DFT results

## tetragonal MoSi2(001)/tetragonal BaSrTi2O6(100) [perovskite (110)] stack
r²SCAN+rVV10 results
remark: this method failed a lab check: work of separation
work of separation (WoS): 1.68 J/m^2

## amorphous HfO2 covered by Nb3Sb
r²SCAN results
remark: a learned potential made the glass; this method failed a lab check: effective work function on HfO₂
effective metal work function: 3.838 eV